monoclinic As3 Ba2 In2 P1 Sr1 (Cm) by GGA-PBEsol => bulk modulus 42 GPa
orthorhombic Ge1 Ti1 (Cmcm) by HSE => volume per atom 15.8 Å³ per atom
LiAgAl2TeSe3 (Cm) by BEEF-vdW => calculated E<sub>g</sub> 1.13 eV
tetragonal Ni2 Pd1 Pt1 (P4/mmm) by LDA (remark: doubtful) => formation energy per atom -0.02 eV atom⁻¹
tetragonal titanium orthosilicate (I4<sub>1</sub>md) by r2SCAN+rVV10 => formation energy per atom -3.08 eV atom⁻¹
tetragonal Ru3 V2 Zn1 (P4/mmm), -2.4% uniaxial strain along [001], other dimensions held by HSE12 => calculated E<sub>g</sub> 0.00 eV
cubic Sc3 Zr1 (Pm-3m) by GGA-PBEsol (remark: doubtful) => avg. Fermi velocity v<sub>F</sub> 2.008 10⁵ m/s
cubic Cl6 Cs2 Ir1 Na1 (Fm-3m) by GGA-PBEsol => ω<sub>max</sub>(Γ) of the simulation cell 335.6 cm^-1, ν<sub>H</sub> 0.271, v<sub>L</sub> (polycrystal) 3.064 km s⁻¹, polycrystalline shear wave velocity 1.718 km s⁻¹, Θ<sub>D</sub> (elastic) 190.7 K
trigonal Ba1 Co1 O6 Si1 (P312) by PBEsol+SOC (remark: not the ground state) => max. atomic spin moment m<sub>s</sub> 1.409 Bohr magnetons, maximum on-site orbital magnetic moment (absolute value) 0.013 Bohr magnetons
triclinic Au1 In2 O6 Sc1 (P-1) by vdW-DF-cx => formation energy per atom -1.82 eV atom⁻¹
cubic Ca3 Ga1 O1 (Pm-3m), +0.8% biaxial strain in the (001) plane by r2SCAN+rVV10 (remark: doubtful: the k-mesh, or the interpolation on it, may be too coarse) => energy relative to the unstrained structure 0.706 meV per atom, mean in-plane stress σ<sub>∥</sub> (positive = tensile) 0.754 GPa
orthorhombic ordered Ge<sub>0.5</sub>Sn<sub>0.5</sub>O<sub>2</sub> (Pmmm) by r²SCAN => calculated E<sub>g</sub> 1.58 eV